Computed values

compound; functional; remark; result
SnO2 (101)/Sb2Te3 (0001) interface; r2SCAN+rVV10; -; "separation work 0.458 J m-2; shortest interatomic distance across the interface 2.81 angstrom; dipole potential step across the interface 1.03 eV"
In (101)/TiTc (111) interface; r2SCAN+rVV10; -; "separation work 3.21 J m-2; shortest interatomic distance across the interface 2.79 angstrom; ΔΦ (In relative to TiTc) -0.276 eV"
KAlF4 (001)/TaON (100) interface; r2SCAN+rVV10; -; "separation work 0.275 J m-2; shortest interatomic distance across the interface 2.69 angstrom; dipole potential step across the interface -0.486 eV"
Pnnm OsAs2(010) on C2/m Ga4GeO8(20-1), fit 2; r2SCAN+rVV10; -; "separation work 0.648 J m-2; shortest interatomic distance across the interface 2.24 angstrom; dipole potential step across the interface -1.42 eV"
SrF2 (110)/CuInS2 (110) interface; r2SCAN+rVV10; -; "separation work 0.719 J m-2; shortest interatomic distance across the interface 2.14 angstrom; dipole potential step across the interface -2.14 eV"
WN (10-12)/GdInO3 (10-10) interface; r2SCAN+rVV10; this method failed a lab check: work of separation; separation work 2.85 J m-2
cubic TaN (100)/RbLuS2 (10-14) interface; r2SCAN+rVV10; this method failed a lab check: work of separation; separation work 0.904 J m-2
KH (100)/Bi2Te3 (0001) interface; r2SCAN+rVV10; -; "separation work 0.230 J m-2; shortest interatomic distance across the interface 3.32 angstrom; dipole potential step across the interface -0.920 eV"
Ba2HfS4 (001)/YN (100) interface; r2SCAN+rVV10; -; "separation work 0.531 J m-2; shortest interatomic distance across the interface 3.10 angstrom; dipole potential step across the interface -0.238 eV"
MgF2 (110)/Ag3AsS3 (11-20) interface; r2SCAN+rVV10; -; "separation work 0.588 J m-2; shortest interatomic distance across the interface 2.33 angstrom; dipole potential step across the interface 0.461 eV"
Mg (0001)/Ba2OTe (001) interface; r2SCAN+rVV10; this method failed a lab check: work of separation; separation work 0.374 J m-2
BaNb4O6 (001)/Cu (111) interface, coincidence cell 4; r2SCAN+rVV10; -; "separation work 1.37 J m-2; shortest interatomic distance across the interface 2.51 angstrom; ΔΦ (BaNb4O6 relative to Cu) -2.06 eV"
Fm-3m Co2MnSi(110) on Fm-3m ScAs(100); r2SCAN+rVV10; -; "separation work 2.24 J m-2; shortest interatomic distance across the interface 2.38 angstrom; ΔΦ (Co2MnSi relative to ScAs) 0.443 eV"
ZrW2 (111)/La4Ti3O12 (0001) interface; r2SCAN+rVV10; this method failed a lab check: work of separation; separation work 2.81 J m-2
Ta (110)/Sb2TeSe2 (0001) interface, coincidence cell 2; r2SCAN+rVV10; this method failed a lab check: work of separation; separation work 2.26 J m-2
Sn (110)/Pt6Si5 (001) interface; r2SCAN+rVV10; -; "separation work 2.14 J m-2; shortest interatomic distance across the interface 2.64 angstrom; ΔΦ (Sn relative to Pt6Si5) -0.653 eV"
Mo2N (001)/monoclinic Ga2O3 (100) interface; r2SCAN+rVV10; this method failed a lab check: work of separation; separation work 2.24 J m-2
LaRhO3 (100)/AlP (110) interface; r2SCAN+rVV10; -; "separation work 2.50 J m-2; shortest interatomic distance across the interface 1.78 angstrom; dipole potential step across the interface -0.758 eV"
P4/mmm FePt(001) on P-43m Cu3TaS4(100); r2SCAN+rVV10; this method failed a lab check: work of separation; separation work 1.77 J m-2
Ti2O3 (0001)/hexagonal CdSe (0001)A interface; r2SCAN+rVV10; this method failed a lab check: work of separation; separation work 1.12 J m-2
Zr (10-10)/Bi12GeO20 (100) interface; r2SCAN+rVV10; this method failed a lab check: work of separation; separation work 4.09 J m-2
La2Hf2O7 (110)/InS (100) interface; r2SCAN+rVV10; -; "separation work 1.09 J m-2; shortest interatomic distance across the interface 2.06 angstrom; dipole potential step across the interface -1.91 eV"
P21/c NdSe2(100) on F-43m InP(100); r2SCAN+rVV10; -; "separation work 0.967 J m-2; shortest interatomic distance across the interface 2.86 angstrom; dipole potential step across the interface 0.266 eV"
CrO2 (100)/ScPt3 (100) interface; r2SCAN+rVV10; -; "separation work 3.15 J m-2; shortest interatomic distance across the interface 1.97 angstrom; ΔΦ (CrO2 relative to ScPt3) 1.87 eV"
PtCoO2 (0001)/TaIr3 (111) interface; r2SCAN+rVV10; -; "separation work 6.61 J m-2; shortest interatomic distance across the interface 2.73 angstrom; ΔΦ (PtCoO2 relative to TaIr3) 0.0734 eV"
tetragonal HfO2 (001)/SnO2 (100) interface; r2SCAN+rVV10; -; "separation work 2.03 J m-2; shortest interatomic distance across the interface 1.99 angstrom; dipole potential step across the interface -0.454 eV"
Mo (100)/bcc W (100) interface, coincidence cell 4; r2SCAN+rVV10; -; "separation work 8.61 J m-2; shortest interatomic distance across the interface 2.73 angstrom; ΔΦ (Mo relative to W) -0.339 eV"
Pm-3m ScPt(110) on P63/mmc MoTe2(0001), fit 2; r2SCAN+rVV10; this method failed a lab check: work of separation; separation work 0.924 J m-2
SrBi2O4 (100)/Cu3TaS4 (110) interface; r2SCAN+rVV10; -; "separation work 0.507 J m-2; shortest interatomic distance across the interface 1.96 angstrom; dipole potential step across the interface -1.26 eV"
P-6m2 TaN(11-20) on P-3m1 PtSe2(0001); r2SCAN+rVV10; -; "separation work 1.58 J m-2; shortest interatomic distance across the interface 2.54 angstrom; ΔΦ (TaN relative to PtSe2) -0.308 eV"
LuIr2 (110)/hexagonal NbN (10-10) interface; r2SCAN+rVV10; -; "separation work 3.00 J m-2; shortest interatomic distance across the interface 2.02 angstrom; ΔΦ (LuIr2 relative to NbN) -0.809 eV"
KPrS2 (0001)/GeS (100) interface; r2SCAN+rVV10; -; "separation work 0.264 J m-2; shortest interatomic distance across the interface 3.41 angstrom; dipole potential step across the interface -1.08 eV"